## Ca3PbS4 (P21/m)
HSE results
computed VBM–CBM gap: 2.89 eV